First-principles data

At the r²SCAN level, monoclinic MgSbF₅ (space group P2₁/c) shows a density of 4.17 g cm⁻³, a decomposition energy ΔE_d (compound minus competing phases) of 39 meV/atom and a cohesive energy per atom of 4.26 eV per atom.

According to r²SCAN, hexagonal Lu₅Si₃N (space group P6₃/mcm) has a density of 9.20 g cm⁻³, a decomposition energy ΔE_d (compound minus competing phases) of 24 meV/atom, a cohesive energy per atom of 5.55 eV per atom and an electronic density of states at the Fermi level N(E_F) of 0.11 per eV per atom.

At the r2SCAN+rVV10 level, monoclinic BiTeS (space group C2/m) shows a cell volume per atom of 30.4 Å^3/atom.

At the r²SCAN level, the (101) surface of Ca2Pt4GaGe3 (space group P-4m2) shows a surface energy of 1.02 J/m^2.

According to r²SCAN, the (010) surface of BeAlSiO4(OH) (space group P21/c) has a surface energy of 0.72 J/m^2.

According to r2SCAN+rVV10, rhombohedral AlGeTe (space group R3̄m) has a bulk elastic modulus of 32 GPa.

At the r2SCAN+D4 level, Ge3TeSe2 (space group P3m1) shows a cell volume per atom of 24.7 Å^3/atom.

At the r²SCAN level, CaZn10Al2 (space group Fmmm) shows a cell volume per atom of 15.7 Å^3/atom.